{"compound": "W₂ZrTaC₄", "space_group": "P2/m, no. 10", "method": "OFR2", "remark": "doubtful: it includes the strain energy of another functional's geometry", "formation energy per atom [eV per atom]": -0.40}
{"compound": "Pr2ZrO2", "space_group": "I4/mmm", "method": "MACE-MPA-0 (machine-learned potential)", "formation energy per atom [eV per atom]": -1.83}
{"compound": "SiMnSe₄", "space_group": "C2/m, no. 12", "method": "r2SCAN+rVV10", "formation energy per atom [eV per atom]": -0.55}
{"compound": "HgTl2PbBr4", "space_group": "C2/m", "method": "r2SCAN", "formation energy per atom [eV per atom]": -0.97}
{"compound": "Co4PtNi", "space_group": "P-6m2", "method": "PET-OMat-S (machine-learned potential)", "formation energy per atom [eV per atom]": 0.02}
{"compound": "ZnCo₂Sc₃", "space_group": "P4/mmm, no. 123", "system": "ferromagnetic configuration", "method": "HSE06", "formation energy per atom [eV per atom]": -0.49}
{"compound": "ordered Sr₀.₂₅Ca₀.₇₅Cu", "space_group": "P3m1, no. 156", "method": "HSE06", "formation energy per atom [eV per atom]": -0.09}
{"compound": "AmP", "space_group": "R3̄m, no. 166", "method": "r2SCAN", "remark": "not the ground state", "formation energy per atom [eV per atom]": -1.33}
{"compound": "CdHg3Zn4Te8", "space_group": "P3m1", "method": "SOGGA", "formation energy per atom [eV per atom]": -0.24}
{"compound": "Al₄NiPtRu₂", "space_group": "P4mm, no. 99", "method": "PBEsol", "formation energy per atom [eV per atom]": -0.76}
{"compound": "GeBi₂S₄", "space_group": "I4̄m2, no. 119", "method": "r2SCAN+rVV10", "formation energy per atom [eV per atom]": -0.32}
{"compound": "Ba₅P₄", "space_group": "Cmce, no. 64", "method": "LAK", "remark": "doubtful: it includes the strain energy of another functional's geometry", "formation energy per atom [eV per atom]": -1.20}
{"compound": "Ti₃SiC", "space_group": "Pm3̄m, no. 221", "method": "rSCAN", "remark": "doubtful: it includes the strain energy of another functional's geometry", "formation energy per atom [eV per atom]": -0.67}
{"compound": "ZrKCs₂OF₅", "space_group": "I4mm, no. 107", "method": "r2SCAN", "formation energy per atom [eV per atom]": -3.41}
{"compound": "MoSrS₄", "space_group": "I4₁/amd, no. 141", "method": "HSE06", "formation energy per atom [eV per atom]": -1.02}
{"compound": "SnU", "space_group": "Pm3̄m, no. 221", "method": "OFR2", "formation energy per atom [eV per atom]": 0.07}
{"compound": "MgSr₄S₅", "space_group": "I4/mmm, no. 139", "method": "TPSS", "remark": "doubtful: it includes the strain energy of another functional's geometry", "formation energy per atom [eV per atom]": -2.04}
{"compound": "Ag₃Cu₈", "space_group": "C2/m, no. 12", "method": "LDA", "remark": "doubtful: it includes the strain energy of another functional's geometry", "formation energy per atom [eV per atom]": 0.13}
{"compound": "NiMnSi₄", "space_group": "P4/mmm, no. 123", "method": "r2SCAN", "formation energy per atom [eV per atom]": -0.18}
{"compound": "NiWTiSi₃", "space_group": "Amm2, no. 38", "method": "LDA", "remark": "doubtful: it includes the strain energy of another functional's geometry", "formation energy per atom [eV per atom]": -0.40}
{"compound": "ordered Ga₀.₃₇₅Al₀.₆₂₅As₀.₃₇₅Sb₀.₆₂₅", "space_group": "R3m, no. 160", "method": "rVV10", "remark": "doubtful: it includes the strain energy of another functional's geometry", "formation energy per atom [eV per atom]": -0.21}
{"compound": "Pt₂Rh₃Ir₂", "space_group": "C2/m, no. 12", "method": "PET-OMat-S (machine-learned potential)", "formation energy per atom [eV per atom]": -0.01}
{"compound": "PdPtSi", "space_group": "F4̄3m, no. 216", "method": "PET-OMAD-S (machine-learned potential)", "formation energy per atom [eV per atom]": -0.75}
{"compound": "W₄TaZrTi₂Si₄", "space_group": "Amm2, no. 38", "method": "r2SCAN+SOC", "formation energy per atom [eV per atom]": -0.45}